RhSi (P213), interstitial C next to a vacancy of Rh, in a hole beside the vacant site by RPBE (remark: not checked against measurements) => E_f − E_f,min for C sites, Rh-rich limit bounded by zero native defect formation energy 2.32 eV, E_f − E_f,min for C sites, Si-rich limit bounded by zero native defect formation energy 0.00 eV, ΔEf relative to the most stable C site (midpoint chemical potentials) 0.58 eV
hafnium monosilicide (Pnma, #62), carbon–vacancy complex (C_{i}–V_{Hf}) by RPBE (remark: not checked against measurements) => E_f − E_f,min for C sites, Hf-rich limit bounded by zero native defect formation energy 5.40 eV, E_f − E_f,min for C sites, Si-rich limit bounded by zero native defect formation energy 0.21 eV, ΔEf relative to the most stable C site (midpoint chemical potentials) 2.02 eV
zirconium disilicide (Cmcm, #63), carbon–vacancy complex (C_{i}–V_{Zr}) by PBEsol (remark: not checked against measurements) => E_f − E_f,min for C sites, Zr-rich limit bounded by zero native defect formation energy 4.27 eV, E_f − E_f,min for C sites, Si-rich limit bounded by zero native defect formation energy 0.00 eV, ΔEf relative to the most stable C site (midpoint chemical potentials) 1.53 eV